Computed values

Within harmonic transition-state theory on RPBE//rev-vdW-DF2, the reaction CHCCHC* → 2 CHC* on Ru(10-15) is found to have a log10 of the forward rate constant in s⁻¹ at 200 °C of 2.5, a log10 of the forward rate constant in s⁻¹ at 300 °C of 4.5, a log10 of the forward rate constant in s⁻¹ at 400 °C of 5.9 and a base-10 logarithm of the per-site reverse rate constant in s⁻¹ at 300 °C and unit coverages of -5.4.
Within DFT-r2SCAN, interstitial O in amorphous In-Ga-Zn oxide (In:Ga:Zn = 1:1:2) (at a site where it rests at charge 0 as a peroxide ion, with O bonded to Ga at 1.90 Å, In at 2.47 Å, and O bonded to Ga at 1.89 Å, Zn at 2.03 Å) (remark: a learned potential made the glass; not checked against measurements, and a related check on crystals missed; one site in one model; includes a lasting rearrangement of the glass) is found to have an ε(-2/0) − E_v of 0.83 eV.